{"compound": "La3RhC4", "space_group": "C2/m, No. 12", "method": "r2SCAN", "bulk modulus [GPa]": 98}
{"compound": "stannite Cu2CdSiTe4", "space_group": "I-42m", "method": "r2SCAN+rVV10", "bulk modulus [GPa]": 57}
{"compound": "ZnBe3Se4", "space_group": "Pmm2", "method": "r2SCAN+rVV10", "bulk modulus [GPa]": 78}
{"compound": "Sr2NBr (strontium nitride bromide)", "space_group": "R-3m, No. 166", "method": "r2SCAN", "bulk modulus [GPa]": 50}
{"compound": "CsSc6Fe2Os2Te2", "space_group": "P4/mmm, No. 123", "method": "r2SCAN", "bulk modulus [GPa]": 44}
{"compound": "Sc4TaC4", "space_group": "C2/m, No. 12", "method": "r2SCAN", "bulk modulus [GPa]": 157}
{"compound": "NiB4", "space_group": "R-3m, No. 166", "method": "r2SCAN", "bulk modulus [GPa]": 257}
{"compound": "LaRhGe", "space_group": "P4/nmm, No. 129", "method": "r2SCAN", "bulk modulus [GPa]": 65}